Simulation summary

At the HSE level, a Ni-on-B substitution in cubic BAs (ground-state configuration in each charge state) (remark: a charge isn't stable at this strain; not checked against measurements) shows a change in defect formation energy at -2% biaxial strain in the (001) plane, most favorable orientation, charge state -2, Fermi level at the VBM of 52 meV and a change in defect formation energy at +2% biaxial strain in the (001) plane, most favorable orientation, charge state -2, Fermi level at the VBM of -740 meV.
At the HSE level, a pair made of a Si-on-Al substitution and a vacant As site in zinc-blende AlAs (ground-state configuration in each charge state) (remark: it may have changed its form; not checked against measurements) shows a change in defect formation energy at -2% biaxial strain in the (001) plane, most favorable orientation, charge state -1, Fermi level at the VBM of -495 meV.